DFT results

single Bi atom on freestanding 1H-phase WS₂ monolayer with both S atoms removed from each of two neighbouring columns, adsorption configuration, supercell of 77 atoms excluding the adatom by r2SCAN+rVV10 -> top filled electronic level, measured from the vacuum level on the side where the atom sits -5.55 eV, E_LUMO vs. vacuum level on the side with the atom -5.15 eV
wurtzite GaN (P63mc), N on Ga's site, net spin 0 μB at charge 0 and 1 μB at charge -1, in a metastable form at charge 0 by DFT (r2SCAN) -> mass-weighted displacement ΔQ between charge states 0 and -1 2.40 amu^½ Å, max. atomic displacement, 0/-1 0.36 angstrom
amorphous In-Ga-Zn oxide (In:Ga:Zn = 1:3:2), O atom (bonded to 3 Ga; 2.90 Å from the defect) at interstitial H (charge -1; as H on metal; nearest metals Zn at 1.7 Å, Zn at 1.7 Å, Ga at 2.8 Å, Ga at 3.0 Å and Ga at 3.4 Å) by HSE06 on r2SCAN geometries (remark: such values missed their lab check; a learned potential made the glass; usually not the lowest form at this charge) -> ¹⁷O quadrupole coupling C_Q (eQV_zz/h) 5.71 MHz
silicon (100) surface in the 2×1 reconstruction with one fluorine atom at each end of every dimer, etch step (*Si)2(*SiF)SiF + F2(g) → (*Si)2SiF2 + *SiF2 (F2 breaking the Si-Si dimer bond; biaxially strained by -2%), 1.14 nm² surface cell by HSE06-D3(BJ)//r2SCAN+rVV10 (remark: not checked against measurements) -> product energy relative to the separated reactants -8.09 eV
gaseous TaS, name: tantalum monosulfide by r2SCAN-D4//ωB97X-D3(BJ) (remark: a ground state's spin is unsure) -> ΔEel(doublet → quartet) -0.15 eV
V_O near the a-Al₂O₃/a-SiO₂ interface, 1.2 Å into a-Al₂O₃ from interface 1, 3 Al neighbors (EF = E_VBM of a-Al₂O₃, μ set by O₂ molecules) by hybrid DFT (HSE06) (remark: one site in one model; a nearby site is lower; a lower state of another sort isn't counted; includes a wider rearrangement of the stack; a lower structure may be missing; not checked against measurements) -> ΔHf (q = +2) -0.68 eV
WF₆ adsorption complex on an isolated two-dimensional MoS₂ single layer, intact molecule, surface coverage 0.72 nm^-2 by RPBE-D3//r2SCAN+rVV10 (remark: not checked against measurements) -> adsorption energy (negative if bound) -0.31 eV
interstitial Ti inside the layer in free-standing monolayer 1T-HfS2 by dielectric-dependent range-separated hybrid r2SCAN (remark: the same atoms are lower as another defect; such values missed their lab check) -> charge-state transition level (2+/+) referenced to the VBM 1.64 eV, charge-state transition level (2+/+) under the CBM 1.41 eV, (+2/+1) transition level referenced to vacuum -5.85 eV, charge-state transition level (+/0) referenced to the VBM 2.28 eV, donor ionization energy (+/0) 0.77 eV, (+1/0) transition level referenced to vacuum -5.21 eV